| compound | space group | method | result |
|---|---|---|---|
| Ba₄I₃P | Cmmm | r2SCAN+rVV10 | DOS at the Fermi level (SOC included) 0.40 per eV per atom |
| LaPdSn₃ | Cmmm | r2SCAN | DOS at the Fermi level (SOC included) 0.28 per eV per atom |
| Au₂Si₃Y₂ | Cmcm | r2SCAN | DOS at the Fermi level (SOC included) 0.26 per eV per atom |
| Mn₄SnTi | F4̄3m | r2SCAN | DOS at the Fermi level (SOC included) 0.85 per eV per atom |
| HfIrZn₁₁ | C2/m | r2SCAN | DOS at the Fermi level (SOC included) 0.28 per eV per atom; SOC-corrected cohesive energy 2.36 eV/atom |
| ZrSnSe2 | R-3m | r2SCAN+rVV10 | DOS at the Fermi level (SOC included) 0.49 per eV per atom |
| La3Pt4As4 | Immm | r2SCAN | DOS at the Fermi level (SOC included) 0.38 per eV per atom |
| BiGa₄In | F4̄3m | r2SCAN | DOS at the Fermi level (SOC included) 0.46 per eV per atom |
| Ti2Ta2In | I4/mmm | r2SCAN | DOS at the Fermi level (SOC included) 0.94 per eV per atom |
| YPt2GaAl | I-4m2 | r2SCAN | DOS at the Fermi level (SOC included) 0.52 per eV per atom |
| B₂Cu₃Pt₈ | C2/m | r2SCAN | DOS at the Fermi level (SOC included) 0.42 per eV per atom; SOC-corrected cohesive energy 5.13 eV/atom |
| AgAu₂Cu₂Pd₂ | C2/m | r2SCAN | DOS at the Fermi level (SOC included) 0.29 per eV per atom |
| BiInPd₂ | P4/mmm | r2SCAN | DOS at the Fermi level (SOC included) 0.39 per eV per atom |
| InPdRhSn | F4̄3m | r2SCAN | DOS at the Fermi level (SOC included) 0.44 per eV per atom |
| MoPt₃Zn₂ | P4/mmm | r2SCAN | DOS at the Fermi level (SOC included) 0.44 per eV per atom |
| Au₃Pd₄Y | Pmma | r2SCAN | DOS at the Fermi level (SOC included) 0.32 per eV per atom |